rhombohedral Cd2SnGeO6 (space group R3), ε_biax = -0.5% in the (0001) plane by PET-MAD-S 1.6 (machine-learned potential) -> average volume per atom 11.2 Å³ per atom
orthorhombic PtCoGeSi (space group Pmn21) by PET-OMat-S (machine-learned potential) -> average volume per atom 14.3 Å³ per atom